Computed values

r2SCAN meta-GGA run on Y5RhZn4 (P4/mmm) finished: width of hyperbolic range = 0.00 eV, mean interband ε2 from 800 to 2500 nm = 19
HSE06 hybrid DFT run on monoclinic Sr4GeBi (C2/c) finished: calculated band gap = 0.00 eV
r2SCAN meta-GGA run on monoclinic Mn2Ti6Hf (C2/m) finished: permittivity at 633 nm (ε1) = 9.0, permittivity at 633 nm (ε2) = 28
r2SCAN shifted to the HSE06 gap run on cubic Al3NdPb2O8 (Pn-3m) finished: onset of direct absorption at 10 per μm = 5.01 eV, direct absorption at 589 nm = 0.00 per μm, efficiency of an ideal solar cell 0.5 μm thick by direct absorption = 0.0 %